Formula, Space group, Case, Functional, Result
InTe, P-6m2, -, r²SCAN and r²SCAN+rVV10, static dielectric constant 10.7
MgMnSbO6, P-31c, calculated at 600 K, r²SCAN+U, frequency below which heat is carried in 100 nm grains (50%) 92 cm-1; frequency below which heat is carried in 100 nm grains (90%) 246 cm-1